compound, method, remark, result
a single W adatom at a close-packed step of W(110), RPBE, the same calculation in r2SCAN+rVV10 missed its lab check on metal adatoms, "ΔE_ads at the bottom of the step, from the free atom (negative for exothermic adsorption) -6.944 eV"
the reaction CH2CO* → CH2* + CO* on Si-terminated MnP-type RhSi(011) (axes b < a < c), harmonic transition-state theory on optB88-vdW//rev-vdW-DF2, the same calculation in rev-vdW-DF2 missed its lab check on barriers, "log₁₀ of the forward rate constant k_f (s⁻¹) at 200 °C 5.0; log₁₀ of the forward rate constant k_f (s⁻¹) at 300 °C 6.6; log₁₀ of the forward rate constant k_f (s⁻¹) at 400 °C 7.7; log10 of the site-normalized backward rate constant in s⁻¹ at unit coverages, 300 °C 6.5; log10 of the reaction probability per gas-surface collision at 300 °C 0.0"